Simulation summary

r²SCAN+rVV10 run on unsupported 6-cation-layer (010) slab cleaved from ferroelectric o-Hf0.5Zr0.5O2 (Pca21), polar axis c, Hf and Zr in alternate planes, 2×1 cell, bare, doped with 2 Y for Hf and 1 O vacancy per 53 Å² cell, dopants in the second cation layer (remark: this method missed its lab check; includes a move of the O vacancy to the surface; includes a rearrangement of a face with the dopants in the middle) finished: segregation energy relative to the middle of the film (negative = favorable) = 0.107 eV per Y